DFT-HSE06 gives the (001) surface of Ir2Ni (space group Immm) (11.7 Å film) (remark: doubtful: it includes the strain energy of another functional's geometry) a surface energy of 3.68 J/m².
HSEsol gives CoCuAl2 (space group Cmme, no. 67) a volume of 11.9 Å³ per atom.
DFT-HSE06 predicts that TiTaNi2Si2 (space group Amm2, no. 38) has a calculated band gap of 0.00 eV.
DFT-PBEsol gives a neutral Au interstitial in AuAg4In7 (space group Amm2) (24-atom cell, from the pure elements) a formation energy of -0.22 eV.
DFT (LDA) predicts that Te substituting for Sb (Te_{Sb}) in Ca3InNSb2 (space group Immm, no. 71) (1 in 10) (remark: doubtful: it includes the strain energy of another functional's geometry) has a substitution energy of -1.15 eV.
DFT-HSE06 gives Ba3Ca (space group P-6m2, no. 187) a calculated band gap of 0.00 eV.
DFT-HSE06 predicts that Ta5WCN5 (space group Pm, no. 6) has a density of states within about 0.4 eV of the Fermi level of 0.108 states/eV per atom.
DFT-PBEsol gives Y substituting for Hf (site 1 of 2) in Hf3GeO8 (space group P2/m) (1 in 6) (remark: doubtful) a net spin moment of the cell of 0.100 μB and a largest spin moment on one atom of 0.039 μB.
HSE06+D3 predicts that a sheet of SrTl2O2 (space group R-3m, no. 166) (3 layers) has a calculated band gap of 2.61 eV.
DFT-HSE06 predicts that the (001) surface of V2MoO6 (space group P4_2/mnm, no. 136) (8.2 Å film) has a work function of 4.22 eV.
DFT-PBEsol predicts that the (101) surface of Cs2SeF4Cl2 (space group I4/m) (11.6 Å film) has a calculated smallest direct gap of 3.140 eV.
MGGAC gives Te substituting for Br (Te_{Br}) in a sheet of CuC2NH2Br (25% Te) (remark: doubtful) an ionization potential of 4.44 eV.
optB88-vdW gives a neutral vacancy on the P sublattice (V_{P}) (next to 1 Al and 3 In) in In2AlP3 (space group C222, no. 21) (24-atom cell) (remark: doubtful) a calculated widest gap near the Fermi level of 0.325 eV.
r2SCAN+rVV10 gives a neutral vacancy on the Sb sublattice (V_{Sb}) in Zr3Ni4Sb2As2 (space group Fmm2, no. 42) (33-atom cell, from the pure elements) (remark: doubtful: it includes the strain energy of another functional's geometry) a formation energy of 4.63 eV.
WC gives Cs2KRbHg2Te2 (space group P4_222, no. 93) (remark: doubtful: it includes the strain energy of another functional's geometry) an energy of mixing from CsRbHgTe and CsKHgTe in the P4222 structure of 6.938 meV/atom.
SCAN+rVV10 gives A15 Mo3Ge a density of states within about 0.4 eV of the Fermi level of 0.477 states/eV per atom.
vdW-DF2 predicts that B substituting for N (B_{N}) (next to 2 Nb and 4 Ti) in Ti3Nb2C2N3 (space group I4/mmm, no. 139) (1 in 15) has a density of states within about 0.4 eV of the Fermi level of 0.402 states/eV per atom.
optB88-vdW predicts that a neutral vacancy on the Ir sublattice (V_{Ir}) (site 3 of 3) in Ti4Ir3 (space group P-1, no. 2) (28-atom cell) has a density of states within about 0.4 eV of the Fermi level of 0.866 states/eV per atom.
r2SCAN+D3(BJ) gives a sheet of MnCoO4 (space group C2/m, no. 12) (1 layer) an electron affinity of 7.72 eV.
DFT-HSE06 gives Zn5In2Se8 (space group I-4m2, no. 119) a calculated band gap of 1.91 eV.
DFT-r2SCAN gives Zr4Ir3Co (space group Pm, no. 6) a lattice constant a of 5.329 Å, a lattice constant b of 4.400 Å, a lattice constant c of 6.088 Å, a density of 11.64 g/cm³, a mean distance to the nearest neighbour of 2.624 Å and a mean distance from Ir to its 11 nearest neighbours of 2.878 Å.
DFT-r2SCAN predicts that Al7P6As (space group R3m) has a lattice constant a of 3.894 Å and a lattice constant c of 66.77 Å.
DFT-HSE06 predicts that Y2Sc2InN5 (space group C2) has a mean distance from Y to its 6 nearest neighbours of 2.374 Å.
GW (G₀W₀@r2SCAN) gives the (10-10) surface of Al3As2Sb (space group P63mc) (3.6 Å film) a calculated smallest direct gap of 3.530 eV.
GFN1-xTB (tight binding) gives Si2CGe (space group Pmm2, no. 25) a density of states within about 0.4 eV of the Fermi level of 0.095 states/eV per atom.
SOGGA11 gives Ge substituting for P (Ge_{P}) (next to 4 Al) in GaAl5N3P3 (space group P3m1, no. 156) (1 in 12) (remark: doubtful) a substitution energy of 1.91 eV.
DFT-PBEsol predicts that the (010) surface of Ta2W4Mo (space group Cm, no. 8) (4.5 Å film) has a surface energy of 3.26 J/m².
DFT-PBEsol gives the (100) surface of GeSi2 (space group I41/amd) (7.8 Å film, hydrogen-capped) an electron affinity of 3.49 eV.
vdW-DF2 predicts that the (110) surface of BaGa2Al4 (space group Cmmm, no. 65) (8.6 Å film) has a work function of 3.75 eV.
v2-sregTM gives IrO3 (space group R-3c) a density of states within about 0.4 eV of the Fermi level of 0.546 states/eV per atom.
BLYP predicts that Hf5ZrO2 (space group C2, no. 5) (remark: doubtful: it includes the strain energy of another functional's geometry) has an energy of mixing from Zr3O and Hf3O in the P6322 structure of 1.564 meV/atom.
evGW0@r2SCAN gives LaBiO2IBr (space group Imm2) a median energy of the optical transitions of 7.612 eV.